Calculated properties

Within DFT-r2SCAN, a neutral interstitial copper atom in Si2GeSn (P1) (32-atom supercell, referenced to the pure elements) is found to have an E_form of 1.3 eV.

A neutral interstitial hydrogen atom in Cu3BiO4 (Pm-3n) (32-atom supercell, referenced to the pure elements) was studied in DFT-HSE06 (remark: doubtful: it includes the strain energy of another functional's geometry), where its E_form equals -0.3 eV.